Calculated properties

crystal & symmetry & theory & remark & energy of mixing from BaCa2F6 and SrCa2F6 in the Immm structure [meV/atom] \\
\hline
monoclinic BaSrCa4F12 & C2/m, No. 12 & DFT-r2SCAN & doubtful: it includes the strain energy of another functional's geometry & 2.441 \\